Simulation summary

| formula | symmetry | functional | remark | enthalpy of mixing ΔH_mix from the Imm2 end members Ga2SSe2 and Al2SSe2 [meV per atom] |
|---|---|---|---|---|
| AlGaSSe2 | Cc | HSEsol | doubtful: it includes the strain energy of another functional's geometry | 2.163 |